Calculated properties

Formula; System; Method; Remark; Result
interstitial O at the coincidence interface of C54 TiSi2(001) with two sheets of graphene; one solute atom per 0.59 nm², matched at 1:4 surface cells, rotated by 0.1°, graphene strained by -2.8% and -3.4%, with a the shortest axis and c the longest; RPBE+D4; "not checked against measurements; an idealized interface, with no sites tried inside the graphene"; ground-state-site segregation energy from an interstitial site in bulk TiSi2 (negative if energetically favourable) -2.85 eV
bare bixbyite In2O3(111); Cl atom (bonded to 2 In of the surface) of reacted SiMe3Cl (split into C3H9Si (on O) and Cl (on In)), coverage 0.56 per nm²; r2SCAN+rVV10; other products may be lower; "d_min(Cl_ads–In_surf) 2.67 Å; largest Cl(adsorbate)–In(surface) bond distance 2.70 Å; height relative to the topmost heavy atom of the surface before adsorption 0.9 Å"
an adlayer of atomic O on Si-terminated NiSi2(111); 1.15 nm² cell; RPBE//rev-vdW-DF2; "not checked against measurements; the surface itself rearranges; at best metastable in rev-vdW-DF2; may be far too high, as forms that rebuild the surface were set aside"; "mean energy of formation per adsorbate from O2(g) at 11.3 per nm² -2.62 eV; mean energy of formation per adsorbate from O2(g) at 13.0 per nm² -2.16 eV"
MgF2(110); reaction Mg(CO)* + CO(g) → Mg(CO)2* at a top Mg atom (originally bonded to 5 F), 1.58 nm² cell; rev-vdW-DF2//r2SCAN+rVV10; "not checked against measurements; a state may be metastable"; ΔE of ligand uptake 1.56 eV
amorphous indium gallium zinc oxide with an atomic ratio of In:Ga:Zn = 1:1:2; "H atom (neighbours Ga at 1.66 Å (which has 3 O), Zn at 1.83 Å (3 O), In at 2.20 Å (5 O); nearest O at 2.65 and 2.66 Å) at an O vacancy holding one H (charge 0; as H on metal; the missing O was bonded to 1 In, 1 Ga and 2 Zn; nearest metals Zn at 1.9 Å, Ga at 2.0 Å, In at 2.1 Å, Zn at 2.3 Å and Zn at 3.4 Å)"; LAK on r2SCAN geometries; "not checked against measurements; a learned potential made the glass; it may ionize in a larger cell; this form is never the stable one in HSE06"; "¹H isotropic hyperfine coupling constant 6 MHz; ¹H A-tensor principal value (smallest by absolute value) 5.1 MHz; principal ¹H hyperfine coupling constant of intermediate magnitude 5.6 MHz; ¹H hyperfine coupling tensor principal component (largest in magnitude) 7.4 MHz"
wurtzite BeO with 41.7% Zn on the cation sublattice; stress-free, one quasi-random Be28Zn20O48 cell, single domain; r²SCAN; not checked against measurements; "piezoelectric coefficient e33 0.80 C/m²; piezoelectric coefficient e31 -0.36 C/m²; piezoelectric coefficient e15 -0.19 C/m²; e31,eff of a substrate-clamped thin film -0.64 C/m²"
hydroxylated alpha-Al2O3 (0001) surface with 15.3 bridging OH groups per square nanometre; "reaction O-AlMe2* → O-Al(CH2)* + CH4 (hydrogen transfer between ligands; following O-H* + AlMe3 → O-AlMe2* + CH4; the grafted Al is bonded to one O and one OH of the surface), 1.37 nm² cell"; transition-state theory on ωB97M-V//r2SCAN+rVV10; "not checked against measurements; a lower path may exist"; "log10 of the rate constant in s⁻¹ at 100 °C -27.3; log10 of the rate constant in s⁻¹ at 200 °C -18.8; log10 of the rate constant in s⁻¹ at 300 °C -13.3; log10 of the rate constant in s⁻¹ at 400 °C -9.4"
amorphous indium gallium zinc oxide with an atomic ratio of In:Ga:Zn = 1:2:1; O atom (bonded to 1 In, 1 Ga and 2 Zn at 1.93 to 2.11 Å), defect-free, quenched sample 2; HSE06 on r2SCAN geometries; "such values missed their lab check; a learned potential made the glass"; ¹⁷O quadrupole coupling C_Q (eQV_zz/h) -2.29 MHz
fcc copper (111) junction containing 45.2 oxygen atoms per square nanometre at the interface; listed from the bottom up, close-packed rows parallel, the two leads aligned; RPBE; "the same calculation in r2SCAN missed its lab check; an idealized interface; the parted faces rebuild; a lower structure may exist"; W_sep at the weakest cut 0.34 J/m^2
AlH(CH2CHCH2) adsorbed on Al/Ir-terminated IrAl(110); -; RPBE//rev-vdW-DF2; the same calculation in rev-vdW-DF2 missed its lab check; formation energy referenced to solid Al and gas-phase CH4 and H2 2.07 eV
an isolated pair of neutral Sc and Cu atoms; lowest electronic state found, head-on collision, by centre-of-mass energy; scalar-relativistic MP2; "not checked against measurements; less sure, as one determinant describes the pair poorly"; "distance of closest approach at 10 eV 1.407 Å; distance of closest approach at 30 eV 1.182 Å; distance of closest approach at 100 eV 0.930 Å"
the gas-phase reaction Cu(hfac)(NCMe) → Cu(hfac) + MeCN; NCMe: acetonitrile, hfac: hexafluoroacetylacetonato; ωB97M(2)//PBE0-D3(BJ); this method missed its lab check; bond dissociation energy at 298 K (as an enthalpy) 146.7 kJ/mol
[Ru(C2O4)2(H2O)2]⁻ dissolved in water; "octahedral, doublet, ligand bound by 4 carboxyl O; ligand, in any protonation state: oxalate"; B3LYP-D4/C-PCM with 12 explicit outer waters; -; "mean ruthenium–carboxyl oxygen bond length 2.044 Å; mean Ru–O(H2O) bond length 2.049 Å; number of H-bonds donated to outer-shell waters 4; number of HOH···solute hydrogen bonds from the outer waters 8"
SiO2(101) (α-cristobalite, single SiOH: 4.9 nm⁻²); adsorbed product of the step O-H* + HfCl4 → O-HfCl3* + HCl, coverage 0.61 per nm²; r2SCAN on r2SCAN+rVV10 geometries; the product may have lower forms; adsorption-induced vacuum level shift ΔE_vac (relative to the surface without adsorbate) 0.41 eV
AlN(0001), with NH2 on three in four of the top Al atoms and NH3 on the rest; reaction Ru(C6H6)(chd) → Ru(C6H6)* + chd (Ru(C6H6)(chd) = (benzene)(1,3-cyclohexadiene)ruthenium), 1.00 nm² cell, gas at 10 Pa; transition-state theory on optB88-vdW//r2SCAN+rVV10; "r2SCAN+rVV10 missed its lab check on sticking probabilities; a lower path may exist; a spin crossing wasn't calculated; the path was followed in a higher electronic state; the polar slab has an unscreened field"; "log10(r_net / s⁻¹) per site at 150 °C, competing reactions neglected -21.8; log10(r_net / s⁻¹) per site at 250 °C, competing reactions neglected -17.4; log10(r_net / s⁻¹) per site at 350 °C, competing reactions neglected -14.4; log10(r_net / s⁻¹) per site at 450 °C, competing reactions neglected -12.2"
slab model of the tetragonal ZrO2 (110) surface (P42/nmc, free-standing, 2 cation layers); indexed on a 3.6 × 3.6 × 5.2 Å cell, with 2 × (O replaced by 2 F) on each face per 26 Å² cell; LDA on r2SCAN+rVV10 geometries; "not checked against measurements; the film left that phase as it relaxed, and what it became depends on the search"; "surface excess energy per unit area, averaged over the top and bottom surfaces and referenced to the crystal and free HF and H2O at 0 K -1.517 J/m^2; ΔE vs. bulk m-phase (P21/c) and free HF and H2O at 0 K -1197.9 meV per cation; vacuum-level difference ΔE_vac between the two sides (absolute value) 0.00 eV"